Simulation summary

When HfO2 with the monoclinic P21/c structure, Yb acceptors on 6.25% of the cation sublattice, O-site vacancies (1.56%) providing charge compensation (fully relaxed, single Hf30Yb2O63 SQS) is calculated with DFT-HSE06, the εr^S (static, mean) is 16.7, the smallest principal component of the clamped static dielectric tensor is 14.3, the intermediate principal value of the clamped static dielectric tensor is 17.3 and the highest principal component of the static clamped-strain permittivity is 18.6. When a surface Mo atom (bonded to O and 10 Mo, and to C of the adsorbate; 1.0 Å below the adsorbate-free surface's top heavy atom) beside intact adsorbed Mo(CO)6 on Mo(110)-(2×1)-O (θ = 1/2, 3-fold hollow sites) (0.89 nm⁻² coverage) is calculated with r²SCAN on r²SCAN+rVV10 geometries (remark: at best metastable, as a reacted form is lower), the atoms-in-molecules (AIM) charge on Mo in the ground state is 0.64 e and the net Bader charge of the core-ionized molybdenum atom, core-hole charge included is 0.17 e. We ran transition-state theory on ωB97M-V//r²SCAN+rVV10 on H2O adsorbed on a full inhibitor layer of methanesulfonic acid (bound by MeSO3H + OH* → CH3SO3* + H2O; 4.2 per nm²) on a-HfO2 (6.7 OH/nm²) (1.19 nm² of surface per supercell) (remark: r2SCAN+rVV10 missed its lab check on layers' densities and losses; one patch of a glass that a learned potential made) and found that its Arrhenius Ea for molecular desorption at 250 °C is 0.91 eV, its base-10 logarithm of the rate constant for desorption of the intact molecule in s⁻¹ at 150 °C is 5.7, its base-10 logarithm of the rate constant for desorption of the intact molecule in s⁻¹ at 250 °C is 7.8, its base-10 logarithm of the rate constant for desorption of the intact molecule in s⁻¹ at 350 °C is 9.2 and its base-10 logarithm of the rate constant for desorption of the intact molecule in s⁻¹ at 450 °C is 10.2. We ran harmonic transition-state theory on r²SCAN+rVV10//rev-vdW-DF2 on the reaction of adsorbed Ti(CH3) with adsorbed H to give adsorbed Ti and adsorbed CH4 on N/Ti-terminated TiN(100) (remark: the same calculation in rev-vdW-DF2 missed its lab check on barriers; the saddle is only one stage's, and another may be higher; a lower minimum lies just before the saddle; DFT didn't follow the whole path) and found that its log10 of the forward rate constant in s⁻¹ at 200 °C, per site at unit coverages is 8.3, its log10 of the forward rate constant in s⁻¹ at 300 °C, per site at unit coverages is 9.2 and its log10 of the forward rate constant in s⁻¹ at 400 °C, per site at unit coverages is 9.9. We ran DFT-HSE06 on nitrogen on a lattice site (N_Si) in diamond cubic silicon in Fd-3m (most favourable atomic arrangement for each defect charge) and found that its minimum principal component of the elastic dipole tensor for q = 0 (positive = expansive) is -17.3 eV, its P2 (q = 0), elastic dipole tensor eigenvalue with P1 ≤ P2 ≤ P3 (positive for expansion) is -17.3 eV and its largest principal value of the elastic dipole tensor in charge state 0 (positive for lattice expansion) is -0.2 eV. When a C atom (bonded to 3 H and Al; C-Al 2.01 Å) of intact adsorbed AlMe3 on a-SiO2 (4.1 OH/nm²) (0.69 nm⁻² coverage) is calculated with r²SCAN on r²SCAN+rVV10 geometries (remark: one small patch, and a learned potential made the glass; the surface is metastable, as it has a lower form; at best metastable, as a reacted form is lower), the atoms-in-molecules (AIM) charge on C in the ground state is -0.62 e, the net Bader charge of the core-ionized carbon atom, core-hole charge included is -1.33 e and the adsorbate's uptake of Bader electrons in response to core ionisation (overstates the charge transfer) is 0.07. When the GeCl2⁻ + O dissociation channel of electron attachment to an isolated GeOCl2 molecule is calculated with B2GP-PLYP-D3(BJ)//ωB97X-D3(BJ) (remark: not checked against measurements), the thermochemical threshold Eth(0 K) is 1.92 eV. When the metal with the most spin at an O vacancy (charge +1) in amorphous In-Ga-Zn-O (In:Ga:Zn = 1:2:1) is calculated with DFT-r2SCAN (remark: not checked against measurements; a learned potential made the glass; this method's Ga and In couplings were 30 to 70% too small in two measured radicals; the isotropic part lacks core polarization; such forms are almost never the stable ones; some sites may ionize in a larger cell), the isotropic ¹¹⁵In hyperfine coupling (mean over 8 sites where that is In) is 4488 MHz, the ¹¹⁵In isotropic hyperfine parameter a_iso (lower end of the range over 8 sites where that metal is In) is 1451 MHz, the ¹¹⁵In isotropic hyperfine parameter a_iso (upper end of the range over 8 sites where that metal is In) is 6941 MHz and the scatter (1σ) of the isotropic ¹¹⁵In hyperfine coupling (over 8 sites where that is In) is 1778 MHz. We ran r²SCAN+rVV10 on one Ir atom on free-standing pristine monolayer 1H-MoS2, at 6% biaxial tension (where it lands, in a periodic sheet of 81 atoms) and found that its HOMO energy referenced to vacuum at the atom-bearing face is -5.76 eV and its ε_LUMO relative to E_vac on the atom's side is -5.28 eV. When wurtzite GaN with Zn on 12.5% of the cation sites and Hf on 12.5% of the cation sites (stress-free, one quasi-random Ga36Zn6Hf6N48 cell) is calculated with DFT-HSE06 (remark: not checked against measurements), the kt^2 is 5.7 %. We ran PBE0-D3(BJ)//ωB97X-D3(BJ) on gaseous Zn(tBu)2 (name: bis(tert-butyl)zinc) (remark: not checked against measurements) and found that its ionization energy (adiabatic) is 7.04 eV. We ran ωB97M-V//ωB97X-D3(BJ) on gaseous SiMe2(NEt2)⁺ (cation of: (diethylamido)dimethylsilicon) and found that its ground-state spin multiplicity (2S + 1) is 1. We ran RPBE ΔSCF on r²SCAN+rVV10 geometries on an F atom (bonded to Mo; 3.4 Å above the adsorbate-free surface's top heavy atom) of intact adsorbed MoF6 on clean, distorted cubic TaN(100) surface (0.65 nm⁻² coverage) (remark: not checked against measurements; the thin slab distorts; the surface is metastable, as it has a lower form; the slab is probably too thin, so it may be 0.4 eV off; at best metastable, as a reacted form is lower) and found that its F 1s core-level shift (CLS) from F bound to Mo in gas-phase MoF6 after conversion to the vacuum scale by adding the adsorbate-free surface's work function is -6.85 eV. When the reaction [C5H7O2]* + MoOCl4 → Cl* + [C5H7O2]MoOCl3* at a full inhibitor layer of acetylacetone (enol) (bound by Hacac + OH* → C5H7O2* + H2O; 3.6 per nm²) on a-Al2O3 (7.2 OH/nm²) (1.11 nm² of surface per supercell) is calculated with rev-vdW-DF2//r²SCAN+rVV10 (remark: not checked against measurements; a higher saddle may lie on the way; an unconfirmed saddle; one patch of a glass that a learned potential made; the adsorbed precursor is ionized, so this holds only at about one per cell; the slab has a lower form), the activation barrier from the adsorbed state is 3.15 eV. When Al/Sc-terminated Al3Sc(111): Al(Me-amd)(CH3)2* -> Al(CH3)2* + Me-amd* (Me-amd: N,N'-dimethylacetamidinate) is calculated with rev-vdW-DF2 (remark: this method puts whole depositions too far uphill), the reaction energy at infinite separation of the adsorbed species is -0.27 eV. We ran DFT-r2SCAN on LiTaO3 in R3c (LiNbO3-type structure, in shear on (0001) along [1-100], other stresses relaxed) and found that its lowest Christoffel eigenvalue ρv² over all propagation directions at 12.2% shear strain is 21.5 GPa.